{"compound": "a-InGaZnO (In:Ga:Zn = 1:4:1)", "system": "O atom (bonded to 2 Ga and 2 Zn; 3.05 Å from the defect) at an O vacancy (charge 0; the missing O was bonded to 1 In, 1 Ga and 2 Zn; nearest metals Zn at 1.7 Å, In at 1.7 Å, Zn at 1.8 Å, Ga at 2.4 Å and Ga at 3.6 Å)", "method": "DFT (r2SCAN)", "remark": "not checked against measurements; a learned potential made the glass; with the core hole its sign may differ", "initial-state O 1s binding-energy shift (relative to its element's mean in the defect-free film) [eV]": 0.34, "initial-state O 1s binding-energy shift (relative to the same atom without the defect) [eV]": -0.09}
{"compound": "zinc-blende GaP", "space_group": "F-43m", "system": "Y on Ga's site next to a vacancy of Ga, in the lowest form on its migration path", "method": "DFT (r2SCAN)", "remark": "not checked against measurements", "relaxation volume (charge -3, Fermi level at the valence band top) [Å³]": 3.3, "relaxation volume (charge -3, Fermi level at the conduction band bottom) [Å³]": 12.5}
{"compound": "MgO", "space_group": "Fm-3m", "system": "Sc on Mg's site next to a vacancy of O, charge +1, atom: Sc with 5 O at 2.10 Å, part of the defect", "method": "PBEsol ΔSCF on r2SCAN geometries", "remark": "such values missed their lab check, which had only other elements", "core-level Sc 2p binding-energy shift (relative to Sc on Mg's site at charge +1) [eV]": -0.64}
{"compound": "the gas-phase insertion Ga(CH3)3 + SiHCl → Ga(SiHClCH3)(CH3)2", "method": "ωB97X-D3(BJ)", "Ga-C distance (broken bond, in the product) [Å]": 3.65, "Ga-C Mayer bond order (broken bond, in the product)": 0.00, "Ga-Si distance (new bond in the product) [Å]": 2.40, "Ga-Si Mayer bond order (new bond in the product)": 0.86, "Si-C distance (new bond in the product) [Å]": 1.87, "Si-C Mayer bond order (new bond in the product)": 1.13}
{"compound": "OH-covered monoclinic HfO2(-111) (2.3 terminal OH nm⁻², 2.3 bridging OH nm⁻²)", "system": "band of the bend of OH bonded to two Hf (mixed with the Hf-O stretch of OH bonded to two Hf; the lower in wavenumber of 2 such; one mode per cell) at the reacting site before the step O-HfCl3* + H2O → O-HfCl2(OH)* + HCl (earlier: HfCl4 binds at O-H and loses Cl as HCl), 1.3 nm² per periodic cell", "method": "DFT (PBEsol)", "remark": "not checked against measurements; rough, from few k-points", "infrared intensity (per cell, summed over both in-plane directions) [km/mol]": 100}
{"compound": "monolayer NbOCl2 in the NbOI2 structure", "system": "at +4% strain along the halogen-bridged axis with the other axis held, in a form with no polar shift, on the polar form's lattice", "method": "r2SCAN+rVV10", "remark": "not checked against measurements", "energy relative to the polar form [meV per 8-atom cell]": 32.10}
{"compound": "reaction Ir(EtCp)(chd)* → Ir(EtCp)* + chd* on Ir(111) precovered with 7.4 O per nm²", "system": "1.61 nm² cell, chd: 1,3-cyclohexadiene", "method": "harmonic transition-state theory on r2SCAN+rVV10//rev-vdW-DF2", "remark": "the same calculation in rev-vdW-DF2 missed its lab check on clean surfaces' barriers; any barrier to entering the layer is left out; DFT didn't follow the whole path; may be too fast, as any rise to the separated fragments isn't counted", "log10 of the reaction probability per collision from the gas (300 °C, if the layer doesn't block it)": -3.8}
{"compound": "amorphous In-Ga-Zn oxide (In:Ga:Zn = 10:1:1)", "system": "Ga atom (with a share of the trapped electrons; neighbours O at 1.87, 1.88 and 1.89 Å; nearest metal In at 2.76 Å; 1.61 Å from the defect) at an O vacancy with one H 2.5 Å away (charge -1; as H on metal; the missing O was bonded to 2 In and 1 Ga; the metals nearest to the vacant site are In at 1.4 Å, Ga at 1.6 Å, In at 2.2 Å, In at 3.2 Å and In at 3.5 Å)", "method": "DFT (r2SCAN)", "remark": "a learned potential made the glass; metals trap two of the electrons, and in HSE06 such forms are almost never as stable as charge +1", "gain of s electrons in the atom's sphere (relative to the same atom without the defect)": 0.06}
{"compound": "H-terminated InN(0001) apart from the reaction site", "system": "reaction C2H5* → H* + C2H4(g) (β-hydride elimination; the group's β H atom goes to the In atom that bore the alkyl) at two neighbouring top atoms (In-C2H5 and In-H), 0.75 ML H coverage, 1.30 nm² surface cell", "method": "rev-vdW-DF2//r2SCAN+rVV10", "remark": "not checked against measurements", "reaction energy (to the separated products) [eV]": 1.39, "reaction energy (to the adsorbed products, before desorption) [eV]": 0.69, "desorption energy of the gaseous product [eV]": 0.70}
{"compound": "SiH2Cl2 adsorbed on bare Cu(110)", "system": "coverage 0.93 per nm², intact", "method": "r2SCAN+rVV10", "remark": "at best metastable, as a reacted form is lower in r2SCAN+rVV10", "net Bader charge on the adsorbate [e]": -0.56, "work function change on adsorption [eV]": 0.19}
{"compound": "Si at the coincidence interface of Ru(0001) with two sheets of graphene", "system": "one solute atom per 0.82 nm², matched at 13:16 surface cells, rotated by 13.9°, graphene strained by -1% and -1%", "method": "rev-vdW-DF2", "remark": "the same calculation in r2SCAN missed its lab check; an idealized interface, with no sites tried inside the graphene", "Rice-Wang change in the work of separation per solute atom (negative if embrittling) (solute on the graphene fracture surface) [eV]": 5.41}
{"compound": "one cesium atom on an unsupported 1T-phase ZrS2 monolayer with one sulfur vacancy on the upper side", "system": "at the transition state for crossing the sheet", "method": "r2SCAN+rVV10", "height above the sheet's mid-plane [Å]": -0.72, "Bader charge of Cs [e]": 0.74, "shortest Cs-S distance [Å]": 3.03, "shortest Cs-Zr distance [Å]": 3.60, "deformation energy of the sheet [eV]": 4.50}